Formula	Space group	Case	Functional	Result
AgCuAs2Te2	#31	(100) surface plane, film 8.7 angstroms in thickness	PET-OMat-S (machine-learned potential)	surface energy 0.25 J/m²
Co4Pd3	-	(100) film, about 10 Å thick ({211} on the underlying cubic axes)	r2SCAN+rVV10	net moment 1.25 μB per atom